HSE06 gives tetragonal BeH$_2$ [#122] a calculated bandgap of 5.84 eV.

Stillinger-Weber (force field) gives rhombohedral CdHg$_3$SeTe$_3$ [#160] a bulk modulus B$_0$ of 45 GPa.

PBEsol predicts that hexagonal Ba$_2$AgAuP$_2$ [#187] has a volume of 24.9 Å^3/atom.

r²SCAN predicts that tetragonal InGa$_4$As$_5$ [#82] (at the lattice parameters of InGa$_4$P$_5$) has an avg. NN distance r$_{NN}$ of 2.383 Å and an average of the 4 shortest interatomic distances from the As site of 2.401 Å.

LDA predicts that Cd3HgSe3Te [Cm] has a formation energy per atom of -0.34 eV per atom.

r²SCAN predicts that trigonal Ba$_3$PbTa$_2$O$_9$ [#164] has a lowest Γ-point phonon frequency excluding acoustic modes (imaginary reported as negative) of -101.1 cm⁻¹.

HSE06 gives trigonal KPS$_2$ [#164] a calculated lowest direct bandgap of 1.978 eV and a median optical excitation energy of 4.177 eV.

PBEsol predicts that orthorhombic AgLiTe [#62] (at the lattice parameters of NaLiTe) has a calculated lowest direct bandgap of 0.695 eV.